GGA-PBEsol gives In substituting for Cd (InCd) (site 1 of 3) in monoclinic ordered Cd0.75Zn0.25Te in #6 (on 1 of 12 sublattice sites) (remark: doubtful) a total spin moment ms of the cell of 0.248 μ_B and a maximum local spin moment of 0.053 μ_B. SCAN+rVV10 predicts that W substituting for Si in Si in Ia-3 (1 in 64) has a total spin moment ms of the cell of 1.953 μ_B and a maximum local spin moment of 1.156 μ_B.